DFT results

Formula  Symmetry  Method  Remark  Result
orthorhombic TaNbP2  #44  PET-MAD-S 1.6 (machine-learned potential)  -  shear modulus (Hill average) 97.85 GPa; Young's modulus (Hill average) 246.4 GPa; Poisson's ratio (Hill average) 0.259; longitudinal speed of sound in a polycrystal 5.848 km/s; transverse speed of sound in a polycrystal 3.335 km/s; elastic Debye temperature 439.3 K
Hg2CdTe3  P3m1  Stillinger-Weber (force field)  -  shear modulus (Hill average) 16.15 GPa; Young's modulus (Hill average) 42.98 GPa; elastic constant C11 66.05 GPa; elastic constant C12 31.72 GPa; elastic constant C13 29.41 GPa; elastic constant C33 68.19 GPa
monoclinic Cu2CdHfO4  #12  MACE-MPA-0 (machine-learned potential)  -  shear modulus (Hill average) 27.51 GPa; Young's modulus (Hill average) 75.68 GPa; Poisson's ratio (Hill average) 0.375; longitudinal speed of sound in a polycrystal 4.513 km/s; transverse speed of sound in a polycrystal 2.016 km/s; elastic Debye temperature 275.9 K
monoclinic Ti2MoFe  #10  EAM (force field)  doubtful: it relaxed to a cell whose proportions differ from the given one's by over 8%  shear modulus (Hill average) 54.71 GPa; Young's modulus (Hill average) 145.6 GPa; Poisson's ratio (Hill average) 0.331; longitudinal speed of sound in a polycrystal 5.690 km/s; transverse speed of sound in a polycrystal 2.863 km/s; elastic Debye temperature 384.2 K
Mg2Cu3O5  I-4m2  SevenNet-0 (machine-learned potential)  -  shear modulus (Hill average) 19.51 GPa; Young's modulus (Hill average) 55.11 GPa; elastic constant C11 171.0 GPa; elastic constant C12 90.17 GPa; elastic constant C13 104.7 GPa; elastic constant C33 97.65 GPa
orthorhombic VWGeSi3  #38  PET-OMAD-S (machine-learned potential)  -  shear modulus (Hill average) 145.7 GPa; Young's modulus (Hill average) 347.4 GPa; Poisson's ratio (Hill average) 0.192; longitudinal speed of sound in a polycrystal 6.868 km/s; transverse speed of sound in a polycrystal 4.240 km/s; elastic Debye temperature 586.6 K
rhombohedral LuGaAl2O6  #146  MACE-MPA-0+D3(BJ) (machine-learned potential)  -  shear modulus (Hill average) 95.38 GPa; Young's modulus (Hill average) 246.9 GPa; elastic constant C11 359.3 GPa; elastic constant C12 164.9 GPa; elastic constant C13 114.5 GPa; elastic constant C33 310.7 GPa
HfTaSi  Pnma  SevenNet-l3i5 (machine-learned potential)  -  shear modulus (Hill average) 58.91 GPa; Young's modulus (Hill average) 156.3 GPa; Poisson's ratio (Hill average) 0.327; longitudinal speed of sound in a polycrystal 4.352 km/s; transverse speed of sound in a polycrystal 2.206 km/s; elastic Debye temperature 282.4 K
tetragonal Sr2VNbO6  #123  PET-OMat-S (machine-learned potential)  -  shear modulus (Hill average) 76.69 GPa; Young's modulus (Hill average) 196.8 GPa; elastic constant C11 257.4 GPa; elastic constant C12 108.2 GPa; elastic constant C13 78.72 GPa; elastic constant C33 313.9 GPa
tetragonal FePt6Si  #123  MACE-MPA-0 (machine-learned potential)  -  shear modulus (Hill average) 73.47 GPa; Young's modulus (Hill average) 200.2 GPa
CdZnTe2  I-42d  DFT (PBE)  -  shear modulus (Hill average) 17.35 GPa; Young's modulus (Hill average) 45.42 GPa; elastic constant C11 54.85 GPa; elastic constant C12 32.53 GPa; elastic constant C13 32.17 GPa
rhombohedral Zr2FeAu3  #166  PET-OMat-S (machine-learned potential)  -  shear modulus (Hill average) 37.94 GPa; Young's modulus (Hill average) 104.3 GPa; elastic constant C11 176.3 GPa; elastic constant C12 122.0 GPa; elastic constant C13 111.0 GPa; elastic constant C33 208.3 GPa
orthorhombic LiSnNO  #29  MACE-MPA-0 (machine-learned potential)  -  shear modulus (Hill average) 36.35 GPa; Young's modulus (Hill average) 91.56 GPa; Poisson's ratio (Hill average) 0.260; longitudinal speed of sound in a polycrystal 4.836 km/s; transverse speed of sound in a polycrystal 2.756 km/s; elastic Debye temperature 382.9 K
Ba3TaRu2O9  P4/mmm  SevenNet-l3i5 (machine-learned potential)  not the ground state  shear modulus (Hill average) 67.76 GPa; Young's modulus (Hill average) 176.2 GPa; elastic constant C11 276.7 GPa; elastic constant C12 117.6 GPa; elastic constant C13 100.6 GPa; elastic constant C33 174.8 GPa
Li2PbAl  P4/mmm  DFT (PBE)  -  shear modulus (Hill average) 16.85 GPa; Young's modulus (Hill average) 43.30 GPa; elastic constant C11 63.25 GPa; elastic constant C12 3.21 GPa; elastic constant C13 29.78 GPa; elastic constant C33 57.16 GPa
monoclinic Mo4SSe6Te  #6  SevenNet-l3i5+D3(BJ) (machine-learned potential)  -  shear modulus (Hill average) 17.74 GPa; Young's modulus (Hill average) 47.29 GPa; Poisson's ratio (Hill average) 0.333